Relaxed structures from a DFT study of C on S's site next to Cl on S's site in MoS2 (P63/mmc); 2H polytype, at the measured lattice

They can include metastable forms, forms that only their symmetry keeps from distorting, and reference structures, such as a clean host or a free molecule. Many lattices were held, and may come from another functional. Learned potentials proposed many of the starting structures, and made any amorphous part.

A supercell with the defect (1 C, 1 Cl, 40 Mo and 78 S atoms, charge -1), relaxed in r2SCAN:
120
Lattice="12.676 0 0 1.5845 -2.7444 -12.324 1.5845 13.7222 0" pbc="T T T"
S 6.283 -1.798 -10.796
S 9.507 -1.824 -10.822
S 12.73 -1.798 -10.797
S 4.751 0.851 -10.796
S 7.923 0.916 -10.809
S 11.091 0.917 -10.81
S 14.262 0.851 -10.796
S 3.168 3.637 -10.816
S 6.335 3.65 -10.817
S 9.507 3.665 -10.816
S 12.679 3.654 -10.82
S 4.752 6.399 -10.811
S 7.915 6.413 -10.82
S 11.092 6.413 -10.82
S 14.268 6.408 -10.82
S 3.223 9.182 -10.797
S 6.282 9.182 -10.796
S 9.493 9.163 -10.818
S 12.69 9.162 -10.818
C 3.168 -1.829 -10.168
Mo 7.933 -0.907 -9.254
Mo 11.081 -0.906 -9.255
Mo 3.168 1.81 -9.259
Mo 6.349 1.831 -9.253
Mo 9.507 1.837 -9.258
Mo 12.665 1.834 -9.254
Mo 4.751 4.563 -9.262
Mo 7.92 4.581 -9.265
Mo 11.095 4.581 -9.266
Mo 14.26 4.572 -9.266
Mo 3.172 7.307 -9.256
Mo 6.333 7.308 -9.256
Mo 9.502 7.327 -9.268
Mo 12.681 7.326 -9.268
Mo 7.907 10.073 -9.26
Mo 11.092 10.071 -9.267
Mo 14.275 10.073 -9.261
Mo 1.648 -0.953 -9.221
Mo 4.689 -0.952 -9.22
Mo 4.752 10.138 -9.221
S 1.577 0.919 -7.695
S 4.759 0.919 -7.694
S 7.93 0.92 -7.702
S 11.085 0.922 -7.703
S 3.165 3.646 -7.71
S 6.339 3.662 -7.705
S 9.508 3.672 -7.709
S 12.676 3.666 -7.707
S 4.752 6.39 -7.706
S 7.925 6.408 -7.707
S 11.092 6.415 -7.716
S 14.257 6.402 -7.709
S 3.167 9.141 -7.696
S 6.339 9.142 -7.696
S 9.501 9.158 -7.714
S 12.683 9.157 -7.714
S 7.93 11.896 -7.695
S 11.092 11.889 -7.7
S 14.252 11.896 -7.696
Cl 4.754 11.894 -7.358
S 1.58 -0.918 -4.619
S 4.757 -0.917 -4.616
S 7.921 -0.92 -4.627
S 11.094 -0.92 -4.627
S 3.17 1.822 -4.628
S 6.336 1.823 -4.629
S 9.507 1.823 -4.632
S 12.677 1.823 -4.631
S 1.586 4.567 -4.632
S 4.752 4.568 -4.633
S 7.921 4.569 -4.635
S 11.093 4.568 -4.635
S 3.169 7.315 -4.631
S 6.336 7.316 -4.632
S 9.507 7.316 -4.636
S 12.677 7.315 -4.635
S 4.753 10.055 -4.618
S 7.92 10.062 -4.628
S 11.092 10.06 -4.632
S 14.263 10.061 -4.628
Mo 1.584 0.912 -3.072
Mo 4.752 0.913 -3.067
Mo 7.923 0.911 -3.074
Mo 11.093 0.911 -3.073
Mo 3.168 3.653 -3.075
Mo 6.338 3.655 -3.078
Mo 9.507 3.655 -3.08
Mo 12.676 3.653 -3.077
Mo 1.584 6.397 -3.078
Mo 4.753 6.398 -3.077
Mo 7.922 6.399 -3.081
Mo 11.092 6.399 -3.081
Mo 3.167 9.142 -3.07
Mo 6.339 9.143 -3.07
Mo 9.507 9.145 -3.078
Mo 12.676 9.144 -3.077
Mo 4.752 11.889 -3.066
Mo 7.923 11.889 -3.068
Mo 11.093 11.889 -3.074
Mo 14.26 11.888 -3.067
S 3.164 1.826 -1.513
S 6.34 1.829 -1.518
S 9.508 1.829 -1.522
S 12.678 1.826 -1.516
S 1.583 4.568 -1.521
S 4.753 4.569 -1.522
S 7.924 4.571 -1.525
S 11.091 4.57 -1.525
S 3.168 7.31 -1.52
S 6.339 7.31 -1.521
S 9.508 7.313 -1.526
S 12.675 7.313 -1.525
S 1.582 10.056 -1.517
S 4.753 10.057 -1.514
S 7.925 10.056 -1.517
S 11.092 10.058 -1.522
S 3.167 12.809 -1.511
S 6.337 12.805 -1.511
S 9.51 12.805 -1.517
S 12.675 12.806 -1.516
